the gas-phase dissociation ZnMe2 → ZnMe + CH3 was studied in PBE0-D3(BJ)//ωB97X-D3(BJ) (remark: not checked against measurements), where its bond cleavage energy at 0 K equals 3.05 eV.
An arsenic atom occupying a silicon lattice site in fluorite-type CoSi<sub>2</sub> (No. 225) was studied in RPBE (remark: not checked against measurements), where its principal value of the isotropic elastic dipole tensor, P (positive = expansive) equals 3.5 eV.
Within rev-vdW-DF2 with HSE06 band edges, substitutional magnesium in Ge (with the pure elements as reservoirs) (remark: an unsure finite-size correction; not checked against measurements) is found to have a formation energy with the Fermi level at midgap of 1.21 eV and a thermodynamically stable charge state at E<sub>F</sub> = E<sub>VBM</sub> + E<sub>g</sub>/2 of -2 e.
Within r2SCAN+rVV10, single Na adatom on a free-standing pristine 1H-MoS<sub>2</sub> monolayer (at the transition state for passing through) is found to have an E<sub>def</sub>(sheet) of 7.36 eV.
Within r2SCAN+rVV10, near-interface oxygen vacancy in a-HfO<sub>2</sub>/a-In<sub>2</sub>O<sub>3</sub> (1.0 Å into the amorphous HfO2 from interface 1, total charge 0, reaction: the O vacancy + H2 → 2 H on its cations) (remark: one path at one site in one model; an end point may not be fully relaxed; may include a change elsewhere in the stack; not checked against measurements) is found to have an E<sub>IS</sub> relative to neutral site + H<sub>2</sub>(g) of 0.92 eV.
Within rev-vdW-DF2, iPr-amd adsorbed on Cu(111) (iPr-amd: N,N'-diisopropylacetamidinate) is found to have a q<sub>ads</sub> (Bader) of -0.44 e, an adsorption-induced work function shift Δφ for a surface area of 1.41 nm² per adsorbate of -0.89 eV and a highest-frequency harmonic mode of the adsorbate of 3113 1/cm.
Within DFT-r2SCAN, interstitial H at the coincidence interface of Si-terminated CoSi2(111) with N-terminated wurtzite AlN(000-1) (most stable site, one solute atom per 1.10 nm², matched at 9:13 surface cells, rotated by 13.9°, AlN strained by 0.7% and 0.7%) (remark: an idealized interface, with no sites tried inside the AlN) is found to have a distance between the hydrogen solute and its closest nitrogen neighbor of 1.03 Å, a Bader charge on the H solute atom of 0.37 e and a V<sub>Vor</sub>(H solute) of 11.8 Å^3.
the elementary step CHNH<sub>2</sub>* + * → NH<sub>2</sub>* + CH* on W(110) was studied in RPBE//rev-vdW-DF2, where its E<sub>TS</sub> − E<sub>IS</sub>, with the adsorbed reactant as initial state equals 0.45 eV.
a slab model of the monoclinic ZrO<sub>2</sub> (-111) surface (P21/c, free-standing, 5 cation layers) (at -3% biaxial strain, bare) was studied in one-shot HSE06 on r2SCAN+rVV10 orbitals and geometries (remark: this method missed its lab check; the k-mesh can miss a band edge), where its ionisation energy from the bulk band edge (mean of both faces) equals 8.24 eV.
An oxygen vacancy adjacent to a tin atom occupying a hafnium lattice site in m-HfO<sub>2</sub> (on the O site with 3 Hf neighbours at a mean 2.08 Å, net spin 1 μB at charge -1 and 0 μB at charge -2) was studied in DFT-r2SCAN (remark: the host also self-traps holes; such energies were too low in their lab check), where its vertical emission energy for radiative capture of a hole by the defect in charge state -2 equals 3.64 eV.
Within r2SCAN-D4//ωB97X-D3(BJ), the gas-phase dissociative ionization e⁻ + HfFCl3 → HfFCl2⁺ + Cl + 2 e⁻ (remark: not checked against measurements) is found to have a minimum energy thermochemically required for the reaction at 0 K of 13.13 eV.
Within scalar-relativistic PBE0, an isolated neutral Al–Re atom pair (lowest electronic state found, head-on collision, by centre-of-mass energy) (remark: not checked against measurements; lacks spin-orbit coupling, which matters here) is found to have a r<sub>min</sub>(E = 1 eV) of 1.857 Å, a r<sub>min</sub>(E = 3 eV) of 1.747 Å, a r<sub>min</sub>(E = 10 eV) of 1.547 Å, a r<sub>min</sub>(E = 30 eV) of 1.307 Å and a r<sub>min</sub>(E = 100 eV) of 1.029 Å.
rutile TiO2 with 2 Al for Ti and 1 O vacancy in 16 formula units (lowest arrangement found, (110) film at -1% biaxial strain, space group Fmm2, the ideal rutile cell's axes a ≤ b, single domain at 0 K and fixed strain) was studied in DFT (LDA) (remark: the same calculation in r2SCAN+rVV10 missed its lab check; the rutile cell can't hold a distortion that may lower it; functionals disagree on how polar it is; for one orientation of the dopants; the cell is polar, so this may be a frozen ferroelectric's response; undoped rutile TiO2 comes out much too soft), where its smallest principal value of the zero-frequency dielectric tensor equals 42.9, its intermediate principal static dielectric constant equals 132 and its static dielectric constant ε<sub>s</sub> (largest principal component) equals 208.
The reaction PH3(g) → PH2* + H* (dissociative adsorption) at the two atoms of one dimer (bare Si and bare Si) on clean Si(001)-2×1 (2.36 nm² cell) was studied in transition-state theory on r2SCAN+rVV10 (remark: this method missed its lab check on barriers), where its lg(r/s⁻¹) per free surface site, gas → TS, 1 Torr, 1000 °C equals 4.6, its log10 of the rate constant in s⁻¹ from the adsorbed state at 400 °C equals 7.8, its log10 of the rate constant in s⁻¹ from the adsorbed state at 600 °C equals 8.9, its log10 of the rate constant in s⁻¹ from the adsorbed state at 800 °C equals 9.6 and its log10 of the rate constant in s⁻¹ from the adsorbed state at 1000 °C equals 10.0.
Within PBE0-D3(BJ), the gas-phase reaction GaH2(NHMe) → GaH2 + NHMe is found to have a r(Ga-N), leaving ligand, reactant geometry of 1.805 Å, a cumulative Wiberg-Mayer bond order of the leaving ligand to the remaining fragment of 1.11, a relaxed force constant of the breaking bond of 383 N/m, a total Bader charge of the departing ligand in the reactant complex of -0.53 e and an electronic dissociation energy to unrelaxed fragments of 372 kJ mol⁻¹.
Within r2SCAN+rVV10//rev-vdW-DF2, CH<sub>2</sub>C(CH<sub>2</sub>)O/Ru(10-15) (remark: the same calculation in rev-vdW-DF2 missed its lab check) is found to have a formation energy referenced to gas-phase CH<sub>4</sub>, H<sub>2</sub>O and H<sub>2</sub> of 1.72 eV.
Within transition-state theory on r2SCAN+rVV10 (no better than guessing on published processes), the initial uptake of TaCl5 after the inhibitor aniline (100 Pa; a full layer wherever it stays) on bare W(110) versus amorphous Si<sub>3</sub>N<sub>4</sub> with 4.3 NH<sub>2</sub> and 4.3 NH per nm² (precursor at 10 Pa) (remark: this method missed its lab check on sticking probabilities; first steps on ideal surfaces, not a film's selectivity; one patch of a glass that a learned potential made; the slab has a lower form; this approach missed its lab check on selectivity; uptake on W(110) may be too high) is found to have a log10 of the relative uptake rate on W(110) versus Si<sub>3</sub>N<sub>4</sub> at 250 °C of 0.0, a log10 of the relative uptake rate on W(110) versus Si<sub>3</sub>N<sub>4</sub> at 400 °C of 0.0 and a log10 of the relative uptake rate on W(110) versus Si<sub>3</sub>N<sub>4</sub> at 550 °C of 0.1.
Within ωB97M-V//ωB97X-D3(BJ), the gas-phase ion-pair formation e⁻ + SeH(SiMe3) → Se(SiMe3)⁺ + H⁻ + e⁻ (remark: not checked against measurements) is found to have a minimum energy thermochemically required for the reaction at 0 K of 10.90 eV.
(tert-butyl)(dimethylamino)dimethylsilane adsorbed on amorphous Si3N4 with 4.3 NH2 and 4.3 NH per nm² (1.16 nm² cell) was studied in transition-state theory on optB88-vdW//r2SCAN+rVV10 (remark: not checked against measurements; one patch of a glass that a learned potential made; the slab has a lower form), where its Arrhenius activation energy of molecular desorption at 250 °C equals 0.75 eV, its log10(k<sub>des</sub>/s⁻¹) for molecular desorption at 150 °C equals 9.5, its log10(k<sub>des</sub>/s⁻¹) for molecular desorption at 250 °C equals 11.2, its log10(k<sub>des</sub>/s⁻¹) for molecular desorption at 350 °C equals 12.4 and its log10(k<sub>des</sub>/s⁻¹) for molecular desorption at 450 °C equals 13.2.
An O atom (bonded to 3 In and 1 Zn; 3.27 Å from the defect) at an O vacancy (charge 0; the missing O was bonded to 2 In and 1 Zn; nearest metals In at 1.7 Å, In at 1.9 Å, Zn at 2.1 Å, In at 3.4 Å and In at 3.5 Å) in amorphous indium gallium zinc oxide with an atomic ratio of In:Ga:Zn = 10:1:1 was studied in DFT-r2SCAN (remark: not checked against measurements; a learned potential made the glass; it may ionize in a larger cell; with the core hole its sign may differ), where its O 1s XPS binding energy shift (initial-state approximation) referenced to the mean of all O sites in the defect-free film equals -0.57 eV and its initial-state contribution to the O 1s binding energy shift, referenced to the same atom with no defect present equals -0.01 eV.
the gas-phase electron-impact dissociative ionization e + SnCl<sub>2</sub>(NH<sub>3</sub>) → SnCl<sub>2</sub>⁺ + NH<sub>3</sub> + 2e was studied in CCSD(T)//ωB97X-D3(BJ) (remark: not checked against measurements), where its minimum energy thermochemically required for the reaction at 0 K equals 10.90 eV.
a regular Hf-O bond near the interface of monoclinic HfO2(001) on amorphous SiO2 (0.3 Å into the monoclinic HfO2 from interface 1, total charge 0, reaction: Hf-O + NH3 → Hf-NH2 + H-O) was studied in HISS (remark: one path at one site in one model; not checked against measurements), where its energy barrier from the initial state to the transition state equals 2.37 eV, its energy of the transition state relative to the final state equals 0.88 eV and its reaction energy (negative = exothermic) equals 1.49 eV.
The reaction O(surface) + Cl2(g) → 2 Cl(surface) + 1/2 O2(g) on TiO<sub>2</sub>(110) (rutile, initially clean) following 1:2 O-to-Cl exchange of 0.9 O/nm² (1.15 nm² cell) was studied in RPBE//r2SCAN+rVV10 (remark: not checked against measurements; a rebuilt layer, which a real surface needn't reach; sensitive to the slab's thickness), where its average ΔE of reaction over the coverage range from zero to the present coverage equals -0.03 eV.
Within r2SCAN+rVV10, the tetragonal (P42/nmc) phase of Hf<sub>0.5</sub>Zr<sub>0.5</sub>O<sub>2</sub> doped with Sb on 12.5% of cation sites, with 3.12% of the O sites vacant for charge compensation (stress-free, one quasi-random Hf14Zr14Sb4O62 cell) (remark: this method missed its lab check; the tetragonal cell is distorted, and is tetragonal only on average) is found to have a ΔE vs. Pca2_1 of -16.1 meV per formula unit.
Within CCSD(T)//ωB97X-D3(BJ), the process e⁻ + HfF(NH<sub>2</sub>) → HfF + NH<sub>2</sub>⁻ (dissociative attachment, gas phase) (remark: not checked against measurements; the spin-orbit correction may lower a closed shell slightly too much) is found to have a minimum energy thermochemically required for the reaction at 0 K of 3.72 eV.
the gas-phase dissociative electron attachment e⁻ + SnMe3(GeH3) → SnMe2(GeH3)⁻ + CH3 was studied in ωB97M-V//ωB97X-D3(BJ) (remark: not checked against measurements), where its minimum energy thermochemically required for the reaction at 0 K equals 0.90 eV.
A nitrogen atom occupying a carbon lattice site adjacent to a boron atom occupying a carbon lattice site in 4H-SiC (4H polytype, charge 0, on the C site with 4 Si at 1.89 Å and the C site with 4 Si at 1.88 to 1.90 Å, atom: N with 4 Si at 1.88 to 1.95 Å, part of the defect) was studied in r2SCAN ΔSCF (remark: such values missed their lab check), where its N 1s BE shift referenced to the nitrogen-on-carbon defect with charge +1 equals -0.52 eV, its N 1s initial-state CLS vs. N_C (q = +1) equals -0.51 eV and its final-state screening term in ΔE<sub>B</sub>(N 1s) relative to N_C(q = +1) equals -0.01 eV.
a coherent epitaxial Pt film on Nb(110) (3 monolayers) was studied in r2SCAN+rVV10, where its WF equals 5.67 eV, its closest film–substrate contact to Nb, first film layer equals 2.69 Å, its q<sub>Bader</sub> per atom (first layer) equals -0.52 e, its absolute value of the Hirshfeld-projected spin moment per atom, top layer equals 0.26 μ_B and its ε<sub>d</sub> − E<sub>F</sub> (top layer) equals -2.09 eV.
PO* dissociation to O* and P* on γ-TiAl(110) with Al termination was studied in RPBE//rev-vdW-DF2, where its E<sub>TS</sub> − E<sub>IS</sub>, with the adsorbed reactant as initial state equals 0.02 eV.
Within binary-encounter-Bethe (BEB) theory on Hartree-Fock orbitals with an ωB97M-V threshold, gaseous WO2H2 (name: dihydridodioxotungsten) (remark: not checked against measurements; Hartree-Fock's electronic state may differ from DFT's) is found to have an electron-impact total ionization cross section (TICS) at 100 eV of 7.19 Å², an electron-impact total ionization cross section (TICS) at 200 eV of 6.10 Å², an electron-impact total ionization cross section (TICS) at 500 eV of 3.78 Å² and an electron-impact total ionization cross section (TICS) at 1000 eV of 2.35 Å².
The 90° Shockley partial in InP (F-43m) (Burgers vector 1/6⟨112⟩, line along ⟨110⟩, glide plane (111), core structure: glide set, with the double-period reconstruction, dipole array with cores 20 Å apart) was studied in DFT-r2SCAN (remark: not checked against measurements), where its shortest In-P bond length at the In core equals 2.50 Å, its max. In-P bond length, In core equals 2.69 Å and its d(In-In) at the In core equals 2.79 Å.
the gas-phase dissociation CF3OCF=CF2 → CF2CFO + CF3 (parent molecule: perfluoro(methyl vinyl ether)) was studied in r2SCAN-D4//ωB97X-D3(BJ) (remark: not checked against measurements), where its bond cleavage energy at 0 K equals 1.95 eV.